Calculated properties

crystal & case & theory & remark & core-level Hf 4f7/2 binding-energy shift (relative to the substrate's own line) [eV] \\
\hline
hydroxylated monoclinic HfO$_{2}$($\bar{1}$11) surface (2.3 terminal OH/nm², 2.3 bridging OH/nm²) & Hf atom (in C13H17Hf; bonded to 11 C, and to O of the surface) of the adsorbed product of the step O-H* + Hf(MeCp)2Me(OMe) → O-Hf(MeCp)2Me* + MeOH, coverage = 0.76/nm2 & HSE06 ΔSCF on r2SCAN+rVV10 geometries & its lab check passed, but had no case like this; the product may have lower forms; less sure for a transition metal in a compound & -0.86 \\